{"compound": "Ni13VO16", "space_group": "P4/mmm", "method": "r2SCAN+U", "formation energy [eV/atom]": -1.29}